We ran DFT (PBEsol) on a Na_Sr center (10-fold site) in Sr₃V₂O₈ (R3̄m) (1 in every 6 substituted) and found that its substitutional energy is 5.22 eV.
When the (112̄0) RbLiTeCl₆ surface (P312) (6.6 Å thick film) is calculated with HSE06 hybrid DFT, the average distance from each atom to its closest neighbor is 2.435 Å, the z_max − z_min of the slab's atomic positions is 5.399 Å and the minimum distance between any two atoms is 2.164 Å.
When a sheet of TiMo₂S₆ (Cm) (1L) is calculated with r2SCAN+D3(BJ), the VBM depth below vacuum is 6.35 eV.
We ran HSE06 hybrid DFT on Pd substituting for Al in MnAl (Pm-3m) (1 in 16) and found that its density of states N(E) averaged over approximately EF ± 0.4 eV is 0.342 states/eV per atom, its spin polarization ratio near the Fermi energy is -50.14 %, its cell spin magnetic moment is 59.22 μ_B and its largest atomic spin magnetic moment is 3.900 μ_B.
We ran PET-OMat-S (machine-learned potential) on Zr₂Si₂TeSe (P4mm) and found that its bulk modulus K is 52 GPa.
We ran MS-PBEl on a V_Sr[0] center (4-fold site) in Sr₅Ag₂In (Fmmm) (calculated in a cell of 32 atoms) and found that its density of states N(E) averaged over approximately EF ± 0.4 eV is 0.734 states/eV per atom.
We ran r2SCAN meta-GGA on the (101̄1) BaGa₂Ge₂ surface (P3̄m1) (10.0 Å thick film) and found that its average distance from each atom to its closest neighbor is 2.654 Å, its z_max − z_min of the slab's atomic positions is 7.580 Å and its minimum distance between any two atoms is 2.415 Å.
We ran HSE06 hybrid DFT on a V_La[0] center in La₂ZnCrO₆ (R3̄) (calculated in a cell of 40 atoms) and found that its calculated HOMO-LUMO gap is 1.727 eV, its cell spin magnetic moment is 5 μ_B and its largest atomic spin magnetic moment is 1.969 μ_B.
We ran HSE06 hybrid DFT on ordered Sn₀.₅Ge₀.₅Se₂ (P4̄2c) and found that its calculated max. energy gap near EF is 1.498 eV and its calculated HOMO-LUMO gap is 1.498 eV.
We ran HSE06 hybrid DFT on a Cu_Au center in Y₃Ru₂Au (P4/mmm) (1 in every 4 substituted) (remark: doubtful: it includes the strain energy of another functional's geometry) and found that its substitutional energy is 1.21 eV.
We ran DFT (PBEsol) on the (100) BeCdSe₂ surface (Pna2₁) (13.5 Å thick film) and found that its electron affinity χ is 3.91 eV.
We ran r2SCAN meta-GGA on a Cr_In center in wurtzite InAs (P6₃mc) (1 in every 18 substituted) and found that its cell spin magnetic moment is 2.996 μ_B and its largest atomic spin magnetic moment is 3.204 μ_B.
When a neutral Ta-on-Si antisite (site 2 of 2) in LaSi2TaO8 (I-4) (24-atom cell) is calculated with r2SCAN meta-GGA, the calculated max. energy gap near EF is 3.151 eV and the calculated HOMO-LUMO gap is 0.000 eV.
We ran HSE06 hybrid DFT on the (001) VNiGe surface (P2₁/m) (6.7 Å thick film) and found that its work function Φ is 4.67 eV.
When the (010) La₃PtCu surface (C2/m) (8.1 Å thick film) is calculated with HSEsol, the calculated E_gap is 0.00 eV.
We ran HSE06 hybrid DFT on Pt₄Cu₃Al₃ (P3m1) and found that its density of states N(E) averaged over approximately EF ± 0.4 eV is 0.262 states/eV per atom.
When a Ge_In center (next to 3 As and 1 Sb) in In₂Al₆AsSb₇ (P3m1) (1 in every 6 substituted) is calculated with HSE06 hybrid DFT (remark: doubtful), the cell spin magnetic moment is 0.500 μ_B and the largest atomic spin magnetic moment is 0.053 μ_B.
When a Mg_In center (site 4 of 4) in In₄Ga₂N₃As₃ (P3m1) (1 in every 16 substituted) is calculated with DFT (PBEsol), the density of states N(E) averaged over approximately EF ± 0.4 eV is 0.155 states/eV per atom.
We ran r2SCAN meta-GGA on a Si_Pd[0] center (3-fold site) in Ru₃PtPd₂Si₃ (Pm) (calculated in a cell of 36 atoms) (remark: doubtful: the cell, or its vacuum, may be too small for this result) and found that its mean radial shift ⟨Δr⟩ of the defect's first neighbours (negative if inward) is 0.319 Å and its maximum host-atom displacement is 0.620 Å.
When the (100) surface of Ti5WGe2Si2 (Cmmm) (7.1 Å film) is calculated with r2SCAN meta-GGA, the density of states N(E) averaged over approximately EF ± 0.2 eV is 0.864 states/eV per atom.
We ran r2SCAN meta-GGA on Fr2KAgF6 (Fm-3m) (remark: doubtful: the average over energy may be far from the value at the Fermi level itself, and can even change the other way) and found that its density of states N(E) averaged over approximately EF ± 0.4 eV is 0.555 states/eV per atom.
We ran r2SCAN meta-GGA on the (110) CaMg₂Y₃ surface (P4/mmm) (5.3 Å thick film) and found that its work function Φ is 3.25 eV.
When Cu₂InAlSe₄ (I4̄2m) is calculated with DFT (PBEsol), the volume per atom is 22.7 Å3/atom.
We ran BLYP+D3 on the (100) BaAl₂Te₄ surface (P4/nbm) (12.7 Å thick film) and found that its VBM depth below vacuum is 5.04 eV.
We ran HSE06 hybrid DFT on a (11-20) film of Co₃Cu (t_film ≈ 7 Å, surface ∥ parent {110}_cubic) and found that its work function Φ is 4.38 eV.
When VIr3 (Pm-3m) is calculated with PBEsol+DMFT, the largest lasting magnetic moment of any d shell in the paramagnetic regime is 0.141 μ_B and the highest instantaneous on-site magnetic moment of the d electrons is 1.818 μ_B.
We ran HSE06 hybrid DFT on the (010) Nb₂WRuO₈ surface (Cmmm) (6.9 Å thick film) (remark: doubtful: it includes the strain energy of another functional's geometry) and found that its surface energy per unit area is 1.17 J/m².
When a sheet of NbW₂Mo₂S₁₀ (Cm) (1L) is calculated with r2SCAN+D3(BJ), the ΔEf is -0.99 eV/atom.
When Ba₂MgF₆ (I4/mmm) is calculated with HSE12s+SOC, the calculated smallest direct gap is 9.549 eV.
We ran SevenNet-0 (machine-learned potential) on Mg2SeTe (P4/mmm) and found that its volume per atom is 23.9 Å3/atom.
We ran HISS on SrNi₃Ge₂ (P6₃/mmc) and found that its density of states N(E) averaged over approximately EF ± 0.4 eV is 0.342 states/eV per atom.
When the (010) surface of YCuO3 (Pbcm) (6.1 Å film) is calculated with SCAN+rVV10 (remark: doubtful: it includes the strain energy of another functional's geometry), the surface energy per unit area is 1.35 J/m².